Computed values

Q: What does DFT-r2SCAN give for an In atom (bonded to 5 O; 3.48 Å from the defect) at interstitial H (charge -1; as H on metal; nearest metals Ga at 1.8 Å, Zn at 1.8 Å, Zn at 2.0 Å, Ga at 2.7 Å and In at 3.5 Å) in a-InGaZnO$_{4}$ (cooling rate 270 K/ps) (remark: such values missed their lab check, which had only other elements; a learned potential made the glass; usually not the lowest form at this charge)?
A: The nuclear quadrupole interaction constant C_Q(¹¹⁵In) is -190 MHz and the EFG asymmetry parameter η is 0.58.